- monoclinic YNbO₄ (space group P2₁), +0.75% uniaxial strain along [001]: PBEsol longest Nb bond length in the first coordination shell 2.181 Å, average transverse strain -0.147 %
- A-type La₂O₃: r²SCAN+D3(BJ)-ATM (remark: doubtful) average electron effective mass 1.36 mₑ